## O4 Se1 Te1 (C2221, No. 20)
AM05 results
hole mass (harmonic mean over directions): 2.276 m_e